DFT results

When AgCl (Fm-3m) is measured, the electron affinity is 3 eV. Within GGA-PBEsol, the (10-10) surface plane of silver monochloride (AgCl) in P63mc (10.9 Å slab) is found to have a conduction band minimum below the vacuum level of 4.90 eV.